formula; symmetry; system; functional; remark; result; measured
hafnium oxide (101); P42/nmc; 11.9 Å film; PBEsol; doubtful: it includes the strain energy of another functional's geometry; surface energy per unit area 1.4 J m-2; -
aluminum monoselenide; C2/m; two-dimensional structure, 2 layers; PBE0@PBE; -; ionization potential (IP) 5.8 eV; -
CMoTi; I-4m2; -; LDA; -; N(E) within ~0.2 eV of EF 0.597 states/eV per atom; -
antimony selenide; Pnma; two-dimensional structure, 2 layers; PBE0@PBE; -; EA 3.8 eV; Sb2Se3 (Pnma): electron affinity = 4.15 eV
Mg3O4Zn (110); P4/mmm; 10.6 Å film; PBE+D3(BJ); -; calculated minimum direct band gap 2.898 eV; -
GaS; R3m; sheet, 2 layers; PBE+D3(BJ); -; EA 3.9 eV; -
scheelite SrWO4; I41/a; -; PBEsol; -; "calculated largest energy gap near the Fermi level 4.445 eV; calculated energy gap between occupied and unoccupied states 4.445 eV"; -
ZrPtS2Se2; Pm; -; rev-vdW-DF2; doubtful; average electron effective mass 0.59 m₀; -
InGa2AlSe6; R3; neutral Ga vacancy (site 2 of 2), 30-atom cell; PBEsol; -; "mean radial shift ⟨Δr⟩ of the defect's first neighbours (negative if inward) -0.082 Å; displacement d_max of the most displaced host atom 0.152 Å"; -
rutile vanadium dioxide (001); P42/mnm; 4.2 Å film; PBEsol; -; "N(E) within ~0.2 eV of EF 0.365 states/eV per atom; DOS spin polarization near EF 97.36 %; largest atomic spin magnetic moment 0.761 Bohr magnetons"; -
Ga2In2Se3Te; P3m1; point defect Sn_Ga (site 2 of 2), 1 in 8; LDA; doubtful: the moment doesn't fit the electron count, so bands are partly filled on this k-mesh; "total magnetic moment per cell 0.548 Bohr magnetons; largest atomic spin magnetic moment 0.110 Bohr magnetons"; -
Ga2PAs; Pmn21; (100) surface, 5.9 Å film; PBE; -; ionization potential (IP) 5.2 eV; -
InGaS2; -; sheet; HSE06@PBE; doubtful; ionization potential (IP) 6.9 eV; -
GeO4Si (100); Cmmm; 9.2 Å film; TPSS; doubtful: it includes the strain energy of another functional's geometry; surface energy per unit area 1.3 J m-2; -
PdAg2; C2/m; (100) surface, 16.9 Å film; PBEsol; -; "mean NN distance 2.764 Å; distance between the top and bottom atomic planes of the slab 15.49 Å; shortest interatomic distance d_min 2.713 Å"; -
CdSe2Zn; Pmc21; neutral point defect V_Se (site 2 of 2), 32-atom cell, from the pure elements; PBE; doubtful; ΔEf 2.5 eV; -
In4SSe2Te; Cm; two-dimensional structure, 1 layer; r2SCAN+D3(BJ); doubtful; ionization potential (IP) 5.8 eV; -
alpha-copper indium diselenide (110); -; 6.2 Å film; PET-OMAD-S (machine-learned potential); -; surface energy per unit area 0.4 J m-2; -
LiSb; P4/mmm; neutral point defect Sb_Li, 32-atom cell; rSCAN; doubtful; N(E) within ~0.4 eV of EF 0.302 states/eV per atom; -
Ba2SnAs2; Cmc21; -; PET-MAD-S 1.6 (machine-learned potential); -; enthalpy of formation -1.1 eV/atom; -
S2Te2VW; P3m1; point defect I_Te (next to 3 V), 1 in 8; PET-OMat-S (machine-learned potential); doubtful: it includes the strain energy of another functional's geometry; substitution energy 0.1 eV; -
2H-lead iodide; P-3m1; two-dimensional structure, 1 layer; LDA; -; average electron effective mass 0.25 m₀; -
Ru2SiZn (110); P4/mmm; 6.2 Å film; WC; doubtful: it includes the strain energy of another functional's geometry; surface energy per unit area 2.1 J m-2; -
SSe5Sn2Ti; P3m1; point defect Sb_Se (site 5 of 5), 1 in 20; LDA; -; calculated energy gap between occupied and unoccupied states 0.000 eV; -
HfN2Zr; P-3m1; point defect Sc_Zr, 1 in 8; PET-OMat-S (machine-learned potential); -; substitution energy -0.2 eV; -
CaO4Sr (100); I422; 9.7 Å film; PBE; doubtful: it includes the strain energy of another functional's geometry; surface energy per unit area 0.9 J m-2; -
SnGeO4; Cmmm; (100) surface, 6.5 Å film; HSE06@PBE; -; ionization potential (IP) 9.5 eV; -
MgO10Sn4Zn; Amm2; -; WC; doubtful: it includes the strain energy of another functional's geometry; enthalpy of formation -1.7 eV/atom; -
CdMgO4Zn2; P3m1; neutral point defect V_O (next to 1 Cd and 3 Zn), 32-atom cell, from the pure elements; MACE-MPA-0 (machine-learned potential); -; ΔEf 3.9 eV; -
TaNbC2; P4/mmm; neutral Ta vacancy, 32-atom cell; r²SCAN; -; "mean radial shift ⟨Δr⟩ of the defect's first neighbours (negative if inward) 0.028 Å; displacement d_max of the most displaced host atom 0.075 Å"; -
rock-salt MgSe; Fm-3m; (001) surface, 10.9 Å film; PBE; -; ionization potential (IP) 5.5 eV; -
TiIrSi2; Pmc21; (010) surface, 4.7 Å film; PBE; -; work function φ 4.8 eV; -